Formula, System, Theory, Remark, Result
amorphous In-Ga-Zn oxide (In:Ga:Zn = 2:1:1), "Zn atom (bonded to 4 O; 3.49 Å from the defect) at an O vacancy (charge +2; the missing O was bonded to 2 Ga and 1 Zn; nearest metals Zn at 2.0 Å, Ga at 2.2 Å, Ga at 2.3 Å, Ga at 2.5 Å and Ga at 3.3 Å)", LAK on r²SCAN geometries, such values missed their lab check; a learned potential made the glass, electric quadrupole interaction constant C_Q(⁶⁷Zn) 5.6 MHz
"a-InGaZnO4 (low density, 4.75 g/cc)", "Zn atom (bonded to 4 O; to 3 O without the defect; 3.82 Å from the defect) at an O vacancy (charge 0; the missing O was bonded to 3 In; nearest metals In at 1.9 Å, In at 2.1 Å, In at 2.4 Å, Ga at 3.3 Å and Ga at 3.6 Å)", LAK on r²SCAN geometries, such values missed their lab check; a learned potential made the glass, electric quadrupole interaction constant C_Q(⁶⁷Zn) 37.7 MHz
"gallium zinc oxide (amorphous, 1 Ga per 5 Zn)", "Zn atom (bonded to 4 O; 3.09 Å from the defect) at interstitial H (charge +1; as a hydroxyl; nearest metals Ga at 2.3 Å, Zn at 2.6 Å, Ga at 2.7 Å, Zn at 2.9 Å and Zn at 3.1 Å)", HSE06 on r²SCAN geometries, such values missed their lab check; a learned potential made the glass, electric quadrupole interaction constant C_Q(⁶⁷Zn) -23.5 MHz
"amorphous mixed oxide of indium, gallium and zinc in the atomic proportions 5:1:6", "Zn atom (bonded to 4 O; 3.84 Å from the defect) at an O vacancy holding two H (charge 0; as two H on metals; the missing O was bonded to 2 In and 1 Ga; nearest metals Ga at 1.8 Å, In at 2.1 Å, Zn at 3.0 Å, In at 3.2 Å and Zn at 3.4 Å)", HSE06 on r²SCAN geometries, "such values missed their lab check; a learned potential made the glass; includes a lasting rearrangement of the glass; the sign means little, as η is near 1", electric quadrupole interaction constant C_Q(⁶⁷Zn) 14.4 MHz
"amorphous mixed oxide of indium, gallium and zinc in the atomic proportions 1:1:4", "Zn atom (bonded to 5 O; 3.64 Å from the defect) at an O vacancy holding one H (charge -1; as H on metal; the missing O was bonded to 4 Zn; nearest metals Zn at 1.9 Å, Zn at 2.1 Å, Zn at 2.1 Å, Zn at 2.8 Å and Zn at 3.0 Å)", HSE06 on r²SCAN geometries, "such values missed their lab check; a learned potential made the glass; it may ionize in a larger cell; metals trap two of the electrons, and in HSE06 such forms are almost never as stable as charge +1", electric quadrupole interaction constant C_Q(⁶⁷Zn) -14.5 MHz
"amorphous mixed oxide of indium, gallium and zinc in the atomic proportions 1:3:6", "Zn atom (bonded to 5 O; 3.74 Å from the defect) at an O vacancy (charge +2; the missing O was bonded to 2 Ga and 1 Zn; nearest metals Ga at 1.8 Å, Zn at 2.0 Å, Ga at 2.7 Å, Zn at 3.0 Å and Zn at 3.5 Å)", LAK on r²SCAN geometries, such values missed their lab check; a learned potential made the glass; includes a lasting rearrangement of the glass, electric quadrupole interaction constant C_Q(⁶⁷Zn) 32.7 MHz
amorphous In-Ga-Zn oxide (In:Ga:Zn = 4:1:1), "Zn atom (bonded to 4 O at 1.91 to 2.06 Å), defect-free, quenched sample 1", r²SCAN, "such values missed their lab check; a learned potential made the glass; the sign means little, as η is near 1", electric quadrupole interaction constant C_Q(⁶⁷Zn) -23.9 MHz; quadrupole asymmetry parameter η 0.98
"indium zinc oxide (amorphous, 1 In per 2 Zn)", "Zn atom (bonded to 5 O; 3.73 Å from the defect) at interstitial H (charge -1; as H on metal; nearest metals Zn at 1.5 Å, In at 2.2 Å, Zn at 2.5 Å, In at 2.6 Å and Zn at 2.8 Å)", LAK on r²SCAN geometries, such values missed their lab check; a learned potential made the glass; usually not the lowest form at this charge; includes a lasting rearrangement of the glass, electric quadrupole interaction constant C_Q(⁶⁷Zn) 15.1 MHz
"indium zinc oxide (amorphous, 1 In per 5 Zn)", "Zn atom (bonded to 4 O; to 5 O without the defect; 3.83 Å from the defect) at an O vacancy holding one H (charge +1; as H on metal; the missing O was bonded to 1 In and 4 Zn; nearest metals Zn at 1.8 Å, Zn at 2.2 Å, In at 2.2 Å, Zn at 2.6 Å and Zn at 2.7 Å)", LAK on r²SCAN geometries, such values missed their lab check; a learned potential made the glass, electric quadrupole interaction constant C_Q(⁶⁷Zn) -18.7 MHz
amorphous In-Zn oxide (In:Zn = 2:1), "Zn atom (bonded to 4 O at 1.94 to 2.07 Å), defect-free, quenched sample 2", r²SCAN, such values missed their lab check; a learned potential made the glass, electric quadrupole interaction constant C_Q(⁶⁷Zn) 17.4 MHz; quadrupole asymmetry parameter η 0.69
"amorphous mixed oxide of indium, gallium and zinc in the atomic proportions 3:2:1", "Zn atom (bonded to 4 O; 3.57 Å from the defect) at interstitial H (charge +1; as a hydroxyl; nearest metals In at 2.5 Å, In at 2.7 Å, In at 2.7 Å, In at 2.9 Å and Ga at 2.9 Å)", r²SCAN, such values missed their lab check; a learned potential made the glass, electric quadrupole interaction constant C_Q(⁶⁷Zn) 21.1 MHz; quadrupole asymmetry parameter η 0.49
"amorphous mixed oxide of indium, gallium and zinc in the atomic proportions 1:1:2", "Zn atom (bonded to 4 O; to 5 O without the defect; 3.86 Å from the defect) at an O vacancy (charge +2; the missing O was bonded to 1 In, 1 Ga and 2 Zn; nearest metals Zn at 1.8 Å, In at 2.3 Å, Zn at 2.5 Å, Zn at 3.0 Å and Ga at 3.1 Å)", HSE06 on r²SCAN geometries, such values missed their lab check; a learned potential made the glass; includes a lasting rearrangement of the glass, electric quadrupole interaction constant C_Q(⁶⁷Zn) 19.7 MHz